Calculated properties

formula & space group & system & functional & density of states within about 0.4 eV of the Fermi level [states/eV per atom] \\
\hline
Ag9Cu3Sn4 & Pm & Sb substituting for Sn (site 4 of 4), 1 in 8 & hybrid DFT (HSE06) & 0.237 \\